Computed values

Formula, Space group, System, Functional, Remark, Result
cassiterite (SnO2), -, "complex formed by In substituting for Sn and Sb substituting for Sn, charge +1, spin 1/2, about Cs symmetry, nucleus: Sn with 6 O at 1.99 to 2.15 Å, 2.15 Å from the atom with the most spin", HSE06, the isotropic part lacks core polarization, isotropic ¹¹⁹Sn hyperfine coupling a 115 MHz; axial ¹¹⁹Sn hyperfine coupling b (A∥ = a + 2b) 4.53 MHz
amorphous oxide with a metal composition of In:Ga:Zn = 3:2:1, -, "O atom (bonded to 2 Ga and 2 Zn; 2.31 Å from the defect) at an O vacancy (charge +2; the missing O was bonded to 2 In, 1 Ga and 1 Zn; nearest metals In at 2.3 Å, In at 2.3 Å, Ga at 2.3 Å, Zn at 2.4 Å and Ga at 3.6 Å)", r²SCAN, such values missed their lab check; a learned potential made the glass; includes a lasting rearrangement of the glass, quadrupole coupling C_Q of ¹⁷O -1.93 MHz; field-gradient asymmetry η 0.83
amorphous In2O3, -, "In atom (bonded to 6 O; 3.08 Å from the defect) at an O vacancy holding two H (charge 0; as two H on metals; the missing O was bonded to 4 In; nearest metals In at 2.0 Å, In at 2.2 Å, In at 2.3 Å, In at 2.4 Å and In at 3.3 Å)", r²SCAN, "such values missed their lab check, which had only other elements; a learned potential made the glass", quadrupole coupling C_Q of ¹¹⁵In -125 MHz; field-gradient asymmetry η 0.74
pristine Si(001)(2×1), -, "band of the bend of GeH bonded to Ge and two Si (2 modes per cell) at the reacting site after the step SiHCl3(g) → SiCl3* + H* (at the two atoms of one dimer (bare Ge and bare Ge)), 2.4 nm² cell", r2SCAN+rVV10, the product may have lower forms, harmonic wavenumber (intensity-weighted mean) 559 cm-1; harmonic wavenumber with D in place of H 400 cm-1
surface reaction (CH3)2NNH2(ads) → CH3N(CH2)NH2(ads) + H(ads) on Cp-covered Ir(111) (1.9 Cp nm⁻²), -, 1.61 nm² cell, r2SCAN+rVV10//rev-vdW-DF2, the same calculation in rev-vdW-DF2 missed its lab check on clean surfaces' barriers; the layer has a lower arrangement that the search missed; the clean surface's cell may differ in width, "energy of the transition state less that on the clean surface, both relative to the gas 0.57 eV"
amorphous oxide with a metal composition of In:Ga:Zn = 3:1:1, -, "Ga atom (with a share of the trapped electrons; neighbours O at 1.87, 1.87 and 1.93 Å; nearest metal In at 2.65 Å; 3.41 Å from the defect) at interstitial H (charge -1; as a hydroxyl; nearest metals Ga at 2.4 Å, In at 2.5 Å, In at 2.6 Å, Ga at 2.9 Å and In at 3.1 Å)", LAK ΔSCF on r2SCAN geometries, "not checked against measurements; a learned potential made the glass; it may ionize in a larger cell; metals trap two of the electrons, and in HSE06 such forms are almost never as stable as charge +1; includes a lasting rearrangement of the glass; without the cell's charged background, about 0.2 eV higher per unit of positive charge", core-level Ga 2p binding-energy shift (relative to its element's mean in the defect-free film) -0.74 eV
amorphous ternary oxide containing gallium and zinc in a mole ratio of 1 to 2, -, "O atom (bonded to 1 Ga and 3 Zn; 2.89 Å from the defect) at interstitial H (charge -1; as a hydroxyl; nearest metals Ga at 2.4 Å, Ga at 2.6 Å, Zn at 2.6 Å, Zn at 2.8 Å and Zn at 3.0 Å)", r²SCAN, "such values missed their lab check; a learned potential made the glass; metals trap two of the electrons, and in HSE06 such forms are almost never as stable as charge +1", quadrupole coupling C_Q of ¹⁷O 1.53 MHz; field-gradient asymmetry η 0.63
c-BN, -, "complex formed by C substituting for N and a B vacancy, charge -1, nearly C3v symmetry, atom: the defect's C, with 3 B as neighbours", r²SCAN, -, "single-atom (Einstein) wavenumber (stiffest axis, with all other atoms held) 995 cm-1; single-atom (Einstein) wavenumber (middle axis, with all other atoms held) 968 cm-1; single-atom (Einstein) wavenumber (softest axis, with all other atoms held) 583 cm-1"
polar orthorhombic (Pca21) HfO2 with Sc on 12.5% of the cation sites and compensating vacancies on 3.12% of the O sites, -, "(001) film at +2% biaxial strain, one quasi-random Hf28Sc4O62 cell, uniform polarization reversal with oxygen crossing the cation planes, through Pbcm", LDA, the same calculation in r2SCAN+rVV10 missed its lab check; includes an atom's hop to another site; real films switch at far lower fields, intrinsic coercive field from the path's steepest slope (forward) 16.4 MV/cm; intrinsic coercive field from the path's steepest slope (backward) 17.5 MV/cm
"hydroxylated m-HfO2(-111) surface (OH coverage: 2.3 nm⁻² terminal, 2.3 nm⁻² bridging)", -, "band of the bend of OH bonded to two Hf (the 3rd highest in wavenumber of 4 such; one mode per cell) at the reacting site after the step (O)2HfCl2* + H2O → (O)2HfCl(OH)* + HCl (earlier: HfCl4 binds at O-H and loses Cl as HCl, then the grafted group loses Cl as HCl to another O-H), 1.3 nm² cell", rev-vdW-DF2, not checked against measurements; the product may have lower forms, "infrared intensity (per cell, field normal to the surface) 1.1 km/mol"
an N vacancy with added F near the interface of Al2O3 on GaN(0001), -, "0.9 Å into the GaN from interface 2, the N face, (000-1), of GaN against Al2O3", HSE06, one site in one model; a metastable level; this method missed its lab check, transition level above valence band of GaN (+1/0) 2.23 eV
C_i point defect near the interface of a-Al2O3 on a-InGaZn4O7, -, "1.8 Å into the amorphous InGaZn4O7 from interface 1, bonded to 3 O at charge +4, bonded to 1 O + 2 Zn at charge 0", r²SCAN, one site in one model; a lower electronic state wasn't relaxed; not converged with the cell's size; its depth differs with its charge; the same calculation in HSE06 missed its lab check, effective correlation energy U (charge +1) -0.93 eV
Si–Si bond oxidation in SiH(SiH3)(OH)-SiH3 (Si cluster model) by aqueous ClO⁻, -, "3 further explicit waters, etchant at 1 mol/L, an alternative to the lowest path found, multistep oxidation", r2SCAN-D4/SMD//B3LYP-D4, "this method missed its lab check; only the oxidant's O transfer was searched, and its Cl transfer may be much faster", Gibbs energy barrier at 25 °C (largest rise from the reactants or any minimum reached first) 34.7 kJ/mol
single Ag adatom at a triangular-microfacet step edge (B step) on the (0001) face of Mg, -, -, transition-state theory on r2SCAN+rVV10, "this method missed its lab check on barriers; the adatom is metastable, as it's lower once it enters or rearranges the surface; only a scale, as the barrier is under 3 kT", rate per path of hopping on the terrace (25 °C) 3.5e+11 s⁻¹; rate per path of hopping on the terrace (100 °C) 4.6e+11 s⁻¹; rate per path of hopping on the terrace (250 °C) 6.2e+11 s⁻¹; rate per path of hopping on the terrace (400 °C) 7.3e+11 s⁻¹
F at the coincidence interface of Cu(111) with C-terminated 3C-SiC(-1-1-1), -, "one solute atom per 0.72 nm², matched at 13:9 surface cells, rotated by 13.9°, SiC strained by -1.4% and -1.4%", r²SCAN, "not checked against measurements; an idealized interface, with no sites tried inside the SiC", segregation energy from a substitutional site in bulk Cu (negative if bound) (most stable site) -0.59 eV
amorphous In-Ga-Zn oxide (In:Ga:Zn = 2:1:3), -, "Zn atom (bonded to 4 O; 1.74 Å from the defect) at an O vacancy with two H 3.6 and 3.9 Å away (charge +2; as one H on metal and a hydroxyl; the missing O was bonded to 1 In and 3 Zn; the metals nearest to the vacant site are Zn at 1.7 Å, Zn at 2.2 Å, Zn at 2.2 Å, In at 2.5 Å and Zn at 3.0 Å)", r²SCAN, "not checked against measurements; a learned potential made the glass; without the cell's charged background, about 0.2 eV higher per unit of positive charge; with the core hole its sign may differ", initial-state Zn 1s binding-energy shift (relative to its element's mean in the defect-free film) 0.49 eV; initial-state Zn 1s binding-energy shift (relative to the same atom without the defect) 0.52 eV
interstitial O near the interface of amorphous HfO2 on amorphous Al2O3, -, "5.8 Å into the amorphous HfO2 from interface 1, bonded to 3 Hf + 1 O at charge +2, bonded to 4 Hf at charge -2", TASK, one site in one model; the same calculation in HSE06 missed its lab check, effective correlation energy U (charge +1) -0.19 eV
HCO(ads) on I-precovered Mo(110) with an I areal density of 5.3 × 10^14 cm⁻², -, 1.12 nm² cell, rev-vdW-DF2, this method missed its lab check on clean surfaces, "formation energy (against CH4(g), H2O(g) and H2(g)) 0.86 eV; change in adsorption energy from the clean surface (positive if weaker) 0.67 eV"
"thermal ALD of NiAl on Al-terminated NiAl(100) from NiCl2, then Al(CH3)2Cl, then H2", -, "doses: 10 Pa for 2 s then 100 Pa for 10 s then 100 Pa for 10 s, with 5 s purges", a mean-field microkinetic model on optB88-vdW//rev-vdW-DF2 (worse than guessing on published processes), "this model missed its lab check; growth may be false or begin too cold, as the functionals may put it too far downhill; growth from the precursor alone may be false; saturation is unsure, as dense layers rebuild the surface; self-limited growth, with solid C favoured; the amount may depend on the film's assumed reach", net Al growth per cycle (300 °C) 7.8 atoms/nm²; net Ni growth per cycle (300 °C) 7.7 atoms/nm²
"shorted PbZr0.5Ti0.5O3-based FeCAP (P4mm phase, (001) orientation) with Cr(001) electrodes", -, "16 cation planes thick, ending in (Zr,Ti)O2 below and PbO above, ordered alloy, bcc Cr strained to fit the film, abrupt single-domain model, polarized away from the top interface, at the interface that the polarization points away from", r2SCAN+rVV10, not checked against measurements, distance from the film's outermost cations to the electrode's first plane 2.46 Å; buckling of the electrode's first plane 0.42 Å; Bader charge of the nearer half of the electrode 2.89 e/nm²; mean Bader charge of the film's outermost O -1.17 e; greatest height of the film's O beyond its outermost cations 0.57 Å
one He atom on defective freestanding ML 1H-MoTe2 (single Te vacancy in the top plane), -, -, RPBE-D3(0) on r2SCAN+rVV10 geometries, "r2SCAN+rVV10 missed its lab check on the few such cases measured; partly strain, at r2SCAN+rVV10's lattice constant", energy relative to the free gas (at the transition state for passing through) 3.98 eV; barrier to pass through the sheet from its physisorption well on the upper side 4.02 eV
O_i in the interfacial region of HfSiO4 on Si(001), -, "0.7 Å into the Si from interface 2, the lower (001) face of Si against HfSiO4, bonded to 2 Si at charge 0", HSE06, one site in one model, "net spin moment (charge state 0) 0.00 μB; length of the O atom's shortest bond, to Si (charge state 0) 1.602 Å; intrinsic atomic orbital (IAO) charge of the O atom (charge state 0) -0.91 e"
the first transition state in the aqueous oxidation of the Si-H bond of SiH(SiH3)2-H (a cluster model of silicon) by HO2⁻, -, "no further explicit waters, etchant at 1 mol/L, multistep oxidation; at this point: Si-O forms", B3LYP-D4/C-PCM, -, Si-H distance (bond to the leaving group) 1.487 Å; magnitude of the imaginary frequency 42 cm-1; Si-O distance (forming bond) 2.520 Å; angle between the forming bond and the bond to the leaving group 71 degrees
vacant O site near the boundary between non-crystalline Al2O3 and non-crystalline SiO2, -, "2.6 Å into the amorphous Al2O3 from interface 1, total charge +2, reaction: H in the O vacancy + H on a nearby anion → the vacancy + H2", HISS + transition-state theory with a kT/h prefactor, one path at one site in one model; the H2 is bound to the site; not checked against measurements, log10 of the zero-point-corrected forward rate per second (at 125 °C) 8.4; log10 of the zero-point-corrected forward rate per second (at 400 °C) 10.5
cleavage of CH4* into CH3* and H* on NiSi(111) with Ni/Si termination and 5.2 preadsorbed CH3 per nm², -, 1.16 nm² cell, r2SCAN+rVV10//rev-vdW-DF2, the same calculation in rev-vdW-DF2 missed its lab check on clean surfaces' barriers, "activation barrier from the adsorbed reactant 1.69 eV; reverse activation barrier from the separately adsorbed products 0.88 eV; energy of the transition state relative to the gas-phase reactant 1.52 eV; energy of the transition state less that on the clean surface, both relative to the gas 0.59 eV"
gas-phase dissociation BMe2(NiPr2) → BMe(NiPr2) + CH3, -, -, B2GP-PLYP-D3(BJ)//ωB97X-D3(BJ), not checked against measurements, bond dissociation energy at 0 K 4.12 eV
A-type La2O3, -, "complex formed by Hf substituting for La and Hf substituting for La, in its lowest form at each charge", DD-r2SCAN, not checked against measurements, "relaxation volume (charge 0) -5.8 Å³; slope of the formation energy with tensile biaxial strain in the (001) plane (charge 0) 223 meV/%; slope of the formation energy with tensile strain under uniaxial stress along [100] (charge 0, minimum over orientations) -52 meV/%; slope of the formation energy with tensile strain under uniaxial stress along [100] (charge 0, maximum over orientations) 92 meV/%"
3C-SiC (F-43m) with O on 1.56% of the Si sites (7.6×10²⁰ cm⁻³), -, "periodic array of neutral dopants, at the undoped r2SCAN lattice, site symmetry mm2, no spin-orbit coupling", TASK on r2SCAN geometries, not checked against measurements, computed mean energy of the minority-spin impurity band in the gap (above the valence band edge) 1.85 eV; computed bottom of the minority-spin impurity band in the gap (above the valence band edge) 1.56 eV; computed top of the minority-spin impurity band in the gap (above the valence band edge) 1.98 eV; filling of the minority-spin impurity band in the gap 0.0 %; share on O of the minority-spin impurity band in the gap 9 %; share on O's neighbors of the minority-spin impurity band in the gap 45 %
a-InGaZnO4 with 6.9 surface OH sites per nm², -, "band of the O-H stretch of OH bonded to Ga (one mode per cell) at the reacting site after the step O-HfCl3* + H2O → O-HfCl2(OH)* + HCl (earlier: HfCl4 binds at O-H and loses Cl as HCl), 1.2 nm² cell", rev-vdW-DF2, "not checked against measurements; one small patch, and a learned potential made the glass; other bonds also changed, which the equation doesn't show; the product may have lower forms", "infrared intensity (per cell, field normal to the surface) 6.3 km/mol"
the reaction Al(C2H5)2I* → Al(C2H5)I* + C2H5* on Al/Cu-terminated η2-CuAl(001) (axes b < c < a), -, -, optB88-vdW//rev-vdW-DF2, the same calculation in rev-vdW-DF2 missed its lab check, activation barrier from the adsorbed reactant 0.12 eV; energy of the transition state relative to the gas-phase reactant -1.86 eV
2H-MoS2, P63/mmc, "C on S's site next to Re on Mo's site, 2H polytype, at the measured lattice, charge +1", r²SCAN, "such values missed their lab check, which had only other elements", initial-state Mo 3d binding-energy shift from the perfect crystal (mean over 2 atoms 4.0 Å from the defect's centre) 0.43 eV; initial-state S 2p binding-energy shift from the perfect crystal (mean over 2 atoms 4.1 Å from the defect's centre) 0.30 eV
first transition state in the aqueous cleavage of the Sn-O bond of Sn(CH3)(OH)2-OSn(OH)2CH3 (a cluster model of a tin-oxo resist) by HF, -, "3 further explicit waters, etchant at 1 mol/L, a path on which the metal first binds the new group; at this point: Sn-F forms", ωB97M-V/SMD//B3LYP-D4, -, Sn-O Wiberg bond order (bond to the leaving group) 0.46; intrinsic atomic orbital charge on the leaving O -0.88 e; Sn-F Wiberg bond order (forming bond) 0.10